Crystal, Space group, Case, Method, Remark, Result
pristine monoclinic ZrO2(-111), -, "surface Zr atom (bonded to 6 O, and to F and C of the adsorbate; 1.2 Å below the adsorbate-free surface's top heavy atom) beside reacted hexafluorobutadiene (split into C4F4 (on O and Zr) and 2 × F (on Zr)), surface concentration Γ = 0.75 nm⁻²", r²SCAN on r²SCAN+rVV10 geometries, other products may be lower, "Bader charge of Zr (ground state) 2.64 e; Bader charge of Zr (with the core hole, counting its charge) 2.67 e"
the gas-phase dissociative ionization e⁻ + GaH(OMe)2 → GaH(OMe)⁺ + OCH3 + 2 e⁻, -, -, r²SCAN-D4//ωB97X-D3(BJ), not checked against measurements, thermochemical threshold energy at 0 K 10.82 eV
iPr-amd adsorbed on Ni/Si-terminated NiSi(111), -, "iPr-amd: N,N'-diisopropylacetamidinate", RPBE//rev-vdW-DF2, the same calculation in rev-vdW-DF2 missed its lab check, "formation energy (against CH4(g), NH3(g) and H2(g)) 8.13 eV"
a-SiO2 functionalized with OH at 4.1 groups/nm², -, "N atom (in FN; bonded to F, and to O of the surface) of reacted NF3 (split into FNO (with O from the slab, with no bond to the surface) and 2 × F (on Si)), surface concentration Γ = 0.69 nm⁻²", r²SCAN+rVV10, "one small patch, and a learned potential made the glass; the surface is metastable, as it has a lower form; other products may be lower", bond length N-F 1.64 Å; bond length N-O (to the surface) 1.11 Å; height above the adsorbate-free surface's top heavy atom 1.1 Å
"Os/Os(0001), single adatom at an A-type step", -, -, r²SCAN+rVV10, this method missed its lab check on barriers, "hopping barrier on the upper terrace 0.847 eV; hopping barrier along the step's foot 1.670 eV; barrier for descending the step by exchange, from its upper edge 0.921 eV; Ehrlich-Schwoebel barrier by exchange (descent saddle less terrace saddle) -0.206 eV"
lone cadmium adatom on suspended monolayer 1H-WSe2 with a tungsten monovacancy, -, -, RPBE on r²SCAN+rVV10 geometries, the same calculation in r2SCAN+rVV10 missed its lab check, "binding energy (at its deepest site, against the free atom, positive if bound) 0.72 eV; energy relative to an adatom on the pristine sheet (at its deepest site) -0.87 eV"
clean Pt(111), -, "tricarbonyl(trimethylenemethane)ruthenium adsorbed on a full inhibitor layer of bis(dimethylamino)dimethylsilane (bound by SiMe2(NMe2)2 → SiC6H17N2* + ½ H2; 1.2 per nm²), less one molecule per cell,, A = 1.67 nm², P = 10 Pa", transition-state theory on rev-vdW-DF2//r²SCAN+rVV10, not checked against measurements; with estimated vibrations, "log10 of the equilibrium fractional coverage by the intact molecule, ignoring reactions (250 °C) 0.0"
β-Si3N4, P6_3/m, "iridium dopant on a silicon site (Ir_Si), overall spin moment 0 μB when the defect charge is -3, 1 μB when it is -4", HISS, an unsure charge correction; this method missed its lab check, transition level above valence band (-3/-4) 5.14 eV; transition level below conduction band (-3/-4) 1.48 eV
amorphous TiO2 with 4.1 OH per nm², -, "(cyclopentadienyl)tris(dimethylamido)hafnium adsorbed, 1.46 nm² cell", optB88-vdW//r²SCAN+rVV10, not checked against measurements; one patch of a glass that a learned potential made; the adsorbed molecule has a nearly broken bond, molecular adsorption energy (negative if bound) -1.85 eV
Ruddlesden-Popper phase Ba4Zr3O10, -, "stress-free, space group Cmce, the ideal Ruddlesden-Popper cell's axes a ≤ b", DFT (LDA), this method missed its lab check; its symmetry isn't settled; one mode may be slightly unstable, lattice constant a 4.150 Å; lattice constant b 4.150 Å; lattice constant c 29.730 Å; volume per formula unit 256.06 Å³
splitting of adsorbed H2 into 2 adsorbed hydrogen atoms on the molybdenum (110) surface carrying 2.9 (CH3)3CN species per square nanometer, -, cell cross-section 1.75 nm^2, rev-vdW-DF2, this method missed its lab check on clean surfaces' barriers; the clean surface's cell may differ in width, "energy of the transition state less that on the clean surface, both relative to the gas 0.02 eV"
gas-phase reaction SiMe3(NH2) → SiMe2(NH2) + Me, -, -, a collision-limit estimate on ωB97M-V//PBE0-D3(BJ), not checked against measurements, log10 of an upper bound on the high-pressure rate constant in s⁻¹ (200 °C) -24.6; log10 of an upper bound on the high-pressure rate constant in s⁻¹ (300 °C) -17.1; log10 of an upper bound on the high-pressure rate constant in s⁻¹ (400 °C) -11.9
the aqueous cleavage of the Si-N bond of Si(OSi(OH)3)(OH)2-NHSiH3 (a cluster model of nitride with silica on it) by H3PO4, -, "3 further explicit waters, etchant at 1 mol/L, associative path", r²SCAN-D4/SMD//B3LYP-D4, this method missed its lab check; the change with temperature is unreliable; ωB97M-V's Si-N barriers are far below those from measured etch rates, "log10 of the Eyring rate per bond in s⁻¹ (80 °C, 1 mol/L of etchant) 8.0; log10 of the Eyring rate per bond in s⁻¹ (160 °C, 1 mol/L of etchant) 6.7"
ZrSi, Cmcm, Zr vacancy, DFT-r2SCAN, this method missed its lab check on diffusion in compounds; a lower path may exist, "migration barrier (along a) 3.34 eV; activation energy of diffusion, formation plus migration (along a, stoichiometric crystal at 300 °C) 5.62 eV; migration barrier (along b) 4.76 eV; activation energy of diffusion, formation plus migration (along b, stoichiometric crystal at 300 °C) 7.04 eV; migration barrier (along c) 3.34 eV; activation energy of diffusion, formation plus migration (along c, stoichiometric crystal at 300 °C) 5.62 eV"
"Si(001)-(2×1):H surface with SB steps of the rebonded type, bare only at the reaction site", -, "reaction AsH3(g) → AsH2* + H* (dissociative adsorption) at two neighbouring rebonded atoms at a step's foot (bare Si and bare Si), periodic surface cell, 4.73 nm²", r²SCAN+rVV10, not checked against measurements, adsorption energy before reaction (negative if bound) -0.66 eV; reaction energy (from the separated reactants to the product) -2.72 eV
amorphous carbon-doped silicon oxide (SiCOH) with a methyl/Si molar ratio of one third (represented by Si30C10O55H30), -, "one Ne atom, at the bottleneck of one cell, in a ring of 9 Si and 9 O atoms, centered 2.15 Å from the nearest atom of the unperturbed glass, shortest contact Ne–H 2.27 Å", transition-state theory on r²SCAN+rVV10, not checked against measurements; the glass is a bond-switching model; uncertain by an order of magnitude or more; a real film may be far more permeable, "log10 of the permeability in mol/(m s Pa) (that cell's, dilute gas, 25 °C) -14.5; log10 of the permeability in mol/(m s Pa) (that cell's, dilute gas, 200 °C) -14.2; log10 of the permeability in mol/(m s Pa) (that cell's, dilute gas, 400 °C) -14.0"
amorphous Ga2O3, -, "O atom (bonded to 3 Ga at 1.83 to 1.89 Å), defect-free, quenched sample 4", HSE06 on r²SCAN geometries, such values missed their lab check; a learned potential made the glass, quadrupole coupling C_Q of ¹⁷O 6.74 MHz
a-InGaZnO (In:Ga:Zn = 1:1:4), -, "Ga atom (neighbours O at 1.81, 1.82 and 1.93 Å; nearest metal Zn at 2.96 Å; 1.62 Å from the defect) with the most spin in its sphere at an O vacancy (charge +1; the missing O was bonded to 2 Ga and 1 Zn; nearest metals Ga at 1.6 Å, Zn at 1.8 Å, Ga at 2.0 Å, Ga at 3.3 Å and Ga at 3.4 Å)", LAK on r²SCAN geometries, a learned potential made the glass; it may ionize in a larger cell; this form is never the stable one in HSE06, net s spin on the atom (in its PAW sphere) 0.075 electrons; net p spin on the atom (in its PAW sphere) 0.082 electrons; net d spin on the atom (in its PAW sphere) 0.013 electrons
one In atom on free-standing monolayer 1T-PtS2 with one S vacancy in the upper face, -, where it lands from above, r²SCAN+rVV10, this method missed its lab check, height above the sheet's mid-plane 2.42 Å
P21/c HfO2 with 6.25% of the cations replaced by Si, -, "-3% biaxial strain relative to the polar phase's (001) plane, lowest-energy orientation for this phase, one Hf30Si2O64 SQS cell", HSE06 on r²SCAN+rVV10 geometries, not checked against measurements, energy relative to the polar Pca21 film -58.1 meV per formula unit
gas-phase reaction BH2I → BI + H2, -, -, CCSD(T)//PBE0-D3(BJ), the same calculation in ωB97M-V missed its lab check on main-group barriers, activation enthalpy at 298 K (one step) 355.3 kJ/mol
gas-phase oxidative addition Pt(acac)2 + NH3 → PtH(acac)2(NH2), -, acac: acetylacetonate, PW6B95-D3(BJ)//ωB97X-D3(BJ), "the same calculation in ωB97M-V missed its lab check on transition metals' reaction enthalpies; a species has a lower, rearranged form", reaction enthalpy at 298 K 104.0 kJ/mol
WO adsorbate on W(110), -, -, optB88-vdW//rev-vdW-DF2, the same calculation in rev-vdW-DF2 missed its lab check, "formation energy (against W(s), H2O(g) and H2(g)) -0.19 eV"
"TiO2/SiO2 superlattice (rutile phase, (001) stacking)", -, "period: 2 + 1 cation planes, stress: 0, space group: P21/c, axes: ideal rutile, a ≤ b", PBEsol on r²SCAN+rVV10 geometries, this method missed its lab check, optical permittivity along a 6.11; optical permittivity along b 6.13; optical permittivity along c 7.19
"otherwise clean Si0.5Ge0.5(001)(2×1) of an unrelaxed epilayer lattice-locked to silicon, −2.0% biaxial strain", -, "reaction GeH2* → GeH* + H* (decomposition of an adsorbed fragment; the group's H moves to a surface Ge atom that is bonded to its site) bridging neighbouring atoms of two dimers in one row (Si and Si), periodic surface cell, 2.36 nm²", transition-state theory on r²SCAN+rVV10, "this method missed its lab check on barriers; a state with two lone dangling bonds may have a lower, spin-polarized form; one random arrangement of the alloy", log10 of the rate constant of crossing the barrier in s⁻¹ (400 °C) 7.0; log10 of the rate constant of crossing the barrier in s⁻¹ (600 °C) 8.4; log10 of the rate constant of crossing the barrier in s⁻¹ (800 °C) 9.2; log10 of the rate constant of crossing the barrier in s⁻¹ (1000 °C) 9.9
Cu2O(100) with 5.6×10¹⁴ cm⁻² bridging OH (copper native oxide model), -, "reaction O-H* + Mo(MeCp)(CO)2(NO) → O-Mo(CO)2(NO)* + MeCpH (Mo(MeCp)(CO)2(NO) = dicarbonyl(methylcyclopentadienyl)(nitrosyl)molybdenum), simulation cell cross-section 1.43 nm²", HSE06-D3(BJ)//r²SCAN+rVV10, not checked against measurements, reaction energy (from the separated reactants to the adsorbed products) -0.02 eV; reaction energy (from the separated reactants to the separated products) 0.59 eV; desorption energy of the gaseous product 0.61 eV
4H-SiC, P6_3mc, "phosphorus dopant on a silicon site (P_Si), global-minimum configuration found for each charge state", DD-r²SCAN, not checked against measurements, "lowest principal value of the elastic dipole (positive if it expands the crystal) (charge +1, Fermi level at the valence band top) -6.7 eV; middle principal value of the elastic dipole (positive if it expands the crystal) (charge +1, Fermi level at the valence band top) -2.4 eV; highest principal value of the elastic dipole (positive if it expands the crystal) (charge +1, Fermi level at the valence band top) -2.4 eV"
"Mg and Si co-doped wurtzite GaN (8.33% and 8.33% of cation sites, respectively)", -, "(0001) film, 0% epitaxial strain, one Ga40Mg4Si4N48 SQS supercell, single-domain state", DFT-PBEsol, not checked against measurements, "piezoelectric constant e33 0.78 C/m²; piezoelectric constant e31 -0.44 C/m²; piezoelectric constant e15 -0.30 C/m²; piezoelectric constant e31,f of a clamped film -0.65 C/m²"
gas-phase electron-impact dissociative ionization e + GaFCl → GaF⁺ + Cl + 2e, -, -, ωB97M-V//ωB97X-D3(BJ), not checked against measurements, thermochemical threshold energy at 0 K 12.42 eV
second transition state in the aqueous cleavage of the Si-O bond of Si(OH)2F-OSiH3 (a cluster model of SiO2) by water (helped by F⁻), -, "3 further explicit waters, etchant at 1 mol/L, associative path; at this point: H transfer", B3LYP-D4/C-PCM, the vibrations don't confirm a saddle, Si-O distance (bond to the leaving group) 1.683 Å; magnitude of the imaginary frequency 19 cm-1
gaseous SiH3(CH2Ph), -, name: (benzyl)silane, PBE0-D3(BJ)//ωB97X-D3(BJ), not checked against measurements, vertical ionization energy 8.53 eV; adiabatic ionization energy 8.22 eV
"FCC Ir symmetric tilt grain boundary (Σ33, rotation axis [1-10], GB plane (441))", -, -, DFT-PBEsol, the same calculation in r2SCAN missed its lab check, grain boundary energy 1.811 J/m²